{"formula": "3C-SiC (F-43m) with Al on 3.12% of the C sites (1.5×10²¹ cm⁻³)", "case": "periodic array of neutral dopants, at the undoped r2SCAN lattice, no spin-orbit coupling", "xc": "DFT-r2SCAN", "remark": "not checked against measurements; the valence band edge is ill-defined", "calculated mean energy of the lowest minority-spin impurity band in the gap (above the valence band edge) [eV]": 1.00, "calculated bottom of the lowest minority-spin impurity band in the gap (above the valence band edge) [eV]": 0.86, "calculated top of the lowest minority-spin impurity band in the gap (above the valence band edge) [eV]": 1.49, "occupation of the lowest in-gap minority-spin impurity band [%]": 96, "share on Al of the lowest minority-spin impurity band in the gap [%]": 20, "contribution from atoms neighbouring the Al impurity to the lowest-lying minority-spin defect band in the gap [%]": 33}
{"formula": "GaN:Si (P63mc, [Si] = 2.7×10²¹ cm⁻³, 6.25% of N sites)", "case": "neutral dopants on a regular lattice, r2SCAN cell of the dopant-free crystal, SOC off", "xc": "HSE06 on r²SCAN geometries", "remark": "not checked against measurements; the valence band edge is ill-defined", "calculated mean energy of the lowest minority-spin impurity band in the gap (above the valence band edge) [eV]": 0.55, "calculated bottom of the lowest minority-spin impurity band in the gap (above the valence band edge) [eV]": 0.28, "calculated top of the lowest minority-spin impurity band in the gap (above the valence band edge) [eV]": 0.76, "occupation of the lowest in-gap minority-spin impurity band [%]": 100, "share on Si of the lowest minority-spin impurity band in the gap [%]": 23, "contribution from atoms neighbouring the Si impurity to the lowest-lying minority-spin defect band in the gap [%]": 37}
{"formula": "P63mc 4H-SiC with 2.08% Al occupancy of the C sublattice (1.0×10²¹ cm⁻³)", "case": "neutral dopants periodically arranged on hexagonal sites (4 Si neighbors, symmetry 3m), undoped lattice constants from r2SCAN, SOC omitted", "xc": "TASK on r²SCAN geometries", "remark": "not checked against measurements; another form is close in energy, and other methods may prefer it; the valence band edge is ill-defined", "calculated mean energy of the lowest minority-spin impurity band in the gap (above the valence band edge) [eV]": 0.97, "calculated bottom of the lowest minority-spin impurity band in the gap (above the valence band edge) [eV]": 0.94, "calculated top of the lowest minority-spin impurity band in the gap (above the valence band edge) [eV]": 0.98, "occupation of the lowest in-gap minority-spin impurity band [%]": 100, "share on Al of the lowest minority-spin impurity band in the gap [%]": 19, "contribution from atoms neighbouring the Al impurity to the lowest-lying minority-spin defect band in the gap [%]": 31}
{"formula": "GaN (P63mc) with Ge on 6.25% of the N sites (2.7×10²¹ cm⁻³)", "case": "periodic array of neutral dopants, at the undoped r2SCAN lattice, no spin-orbit coupling", "xc": "HSE06 on r²SCAN geometries", "remark": "not checked against measurements; the valence band edge is ill-defined", "calculated mean energy of the lowest minority-spin impurity band in the gap (above the valence band edge) [eV]": 0.65, "calculated bottom of the lowest minority-spin impurity band in the gap (above the valence band edge) [eV]": 0.36, "calculated top of the lowest minority-spin impurity band in the gap (above the valence band edge) [eV]": 0.83, "occupation of the lowest in-gap minority-spin impurity band [%]": 100, "share on Ge of the lowest minority-spin impurity band in the gap [%]": 31, "contribution from atoms neighbouring the Ge impurity to the lowest-lying minority-spin defect band in the gap [%]": 33}
{"formula": "P63mc 4H-SiC with 2.08% In occupancy of the C sublattice (1.0×10²¹ cm⁻³)", "case": "neutral dopants periodically arranged on hexagonal sites (4 Si neighbors, symmetry 3m), undoped lattice constants from r2SCAN, SOC omitted", "xc": "DFT-r2SCAN", "remark": "not checked against measurements; another form is close in energy, and other methods may prefer it", "calculated mean energy of the lowest minority-spin impurity band in the gap (above the valence band edge) [eV]": 1.29, "calculated bottom of the lowest minority-spin impurity band in the gap (above the valence band edge) [eV]": 1.23, "calculated top of the lowest minority-spin impurity band in the gap (above the valence band edge) [eV]": 1.32, "occupation of the lowest in-gap minority-spin impurity band [%]": 100, "share on In of the lowest minority-spin impurity band in the gap [%]": 30, "contribution from atoms neighbouring the In impurity to the lowest-lying minority-spin defect band in the gap [%]": 26}
{"formula": "P63mc 4H-SiC with 2.78% Ga occupancy of the C sublattice (1.3×10²¹ cm⁻³)", "case": "neutral dopants periodically arranged on hexagonal sites (4 Si neighbors, symmetry 3m), undoped lattice constants from r2SCAN, SOC omitted", "xc": "HSE06 on r²SCAN geometries", "remark": "not checked against measurements; another form is close in energy, and other methods may prefer it; the valence band edge is ill-defined", "calculated mean energy of the lowest minority-spin impurity band in the gap (above the valence band edge) [eV]": 0.72, "calculated bottom of the lowest minority-spin impurity band in the gap (above the valence band edge) [eV]": 0.64, "calculated top of the lowest minority-spin impurity band in the gap (above the valence band edge) [eV]": 0.75, "occupation of the lowest in-gap minority-spin impurity band [%]": 100, "share on Ga of the lowest minority-spin impurity band in the gap [%]": 31, "contribution from atoms neighbouring the Ga impurity to the lowest-lying minority-spin defect band in the gap [%]": 27}
{"formula": "P63mc 4H-SiC with 2.78% Al occupancy of the C sublattice (1.3×10²¹ cm⁻³)", "case": "periodic neutral impurity centers of 3m symmetry, pseudo-cubic site with a first shell of 4 Si, pristine r2SCAN lattice vectors, non-SOC calculation", "xc": "HSE06 on r²SCAN geometries", "remark": "not checked against measurements; another form is close in energy, and other methods may prefer it", "calculated mean energy of the lowest minority-spin impurity band in the gap (above the valence band edge) [eV]": 1.14, "calculated bottom of the lowest minority-spin impurity band in the gap (above the valence band edge) [eV]": 1.11, "calculated top of the lowest minority-spin impurity band in the gap (above the valence band edge) [eV]": 1.29, "occupation of the lowest in-gap minority-spin impurity band [%]": 100, "share on Al of the lowest minority-spin impurity band in the gap [%]": 22, "contribution from atoms neighbouring the Al impurity to the lowest-lying minority-spin defect band in the gap [%]": 35}
{"formula": "GaN (space group P6_3mc) doped with 6.1×10²⁰ cm⁻³ of Si replacing 1.39% of the N atoms", "case": "neutral dopants on a regular lattice, r2SCAN cell of the dopant-free crystal, SOC off", "xc": "LAK on r²SCAN geometries", "remark": "not checked against measurements; the valence band edge is ill-defined", "calculated mean energy of the lowest minority-spin impurity band in the gap (above the valence band edge) [eV]": 0.70, "calculated bottom of the lowest minority-spin impurity band in the gap (above the valence band edge) [eV]": 0.66, "calculated top of the lowest minority-spin impurity band in the gap (above the valence band edge) [eV]": 0.72, "occupation of the lowest in-gap minority-spin impurity band [%]": 100, "share on Si of the lowest minority-spin impurity band in the gap [%]": 22, "contribution from atoms neighbouring the Si impurity to the lowest-lying minority-spin defect band in the gap [%]": 26}